Calculated properties

## a-InGaZnO₄ (cooling rate 270 K/ps), O atom (of a hydroxyl; neighbours Ga at 1.89 Å (which has 5 O), In at 2.27 Å (6 O), Ga at 2.31 Å (5 O); H at 1.002 Å; 1.0 Å from the defect) at interstitial H (charge +1; as a hydroxyl; nearest metals Ga at 2.5 Å, Ga at 2.6 Å, Ga at 2.7 Å, In at 2.8 Å and Zn at 2.8 Å), broadening of 1 eV, energy axis shifted so the ZnO peak matches experiment
LAK with a full core hole on r2SCAN geometries results
remark: such values missed their lab check; a learned potential made the glass
oxygen K-edge XAS onset (0.25 Mb cross-section threshold): 533.91 eV
centroid energy of the O K-edge absorption spectrum between 528 and 548 eV: 539.59 eV
O K-edge XAS peak position (1st of 2 peaks): 535.5 eV
absorption peak position E_peak at the O K edge (peak 2 of 2): 538.9 eV

## ZrN in Fm-3m, free-standing 1.07 nm diameter [110] nanowire, 24 atoms per repeat, as Zr12N12
r2SCAN results
remark: not checked against measurements; magnetic here, unlike the bulk, perhaps spuriously
formation energy per atom relative to the parent bulk crystal at 0 K: 0.684 eV per atom
excess energy per unit nominal surface area at 0 K: 2.42 J m-2